Formula & Space group & System & lab value & Method & Remark & Surface energy [J/m2] \\
\hline
Ta-Au-Al compound Ta$_{2}$AuAl$_{3}$ & P6$_{3}$/mmc & (21$\bar{3}$0)-oriented surface & - & r²SCAN & - & 2.0 \\
tetragonal spinel CuRh$_{2}$O$_{4}$ (001) surface & - & - & - & r²SCAN & - & 1.3 \\
ZrTi2 & P6/mmm & (10-11) surface & - & r²SCAN & - & 1.8 \\
WC-type ZrSe (10$\bar{1}$0) surface & - & - & - & r²SCAN & - & 1.5 \\
HfTiRu2 & P4/mmm & (114) surface & - & r²SCAN & - & 2.8 \\
tantalum (100) surface & Im$\bar{3}$m & - & Ta (Im-3m): mean surface energy 2.5 J/m² (solid at melting point) & r²SCAN & - & 2.7 \\
cesium copper phosphide (CsCu$_{2}$P) & I4$_{1}$/amd & (114)-oriented surface & - & r2SCAN+rVV10 & may be polar & 0.7 \\
Mn-Co-Al compound MnCo$_{6}$Al$_{5}$ & Cmmm & (010)-oriented surface & - & r²SCAN & - & 2.1 \\
thorium ruthenium silicide (ThRuSi$_{2}$) & P2$_{1}$/m & (013)-oriented surface & - & r²SCAN & - & 1.6 \\
Sc-Au compound Sc$_{2}$Au & Pnma & (010)-oriented surface & - & r²SCAN & - & 1.5 \\
iron boride (Fe$_{5}$B$_{3}$) & I4/mcm & (114)-oriented surface & - & r²SCAN & - & 2.7 \\
silver cadmium aluminum telluride (AgCdAlTe$_{3}$) & C222$_{1}$ & (110)-oriented surface & - & r2SCAN+rVV10 & - & 0.3 \\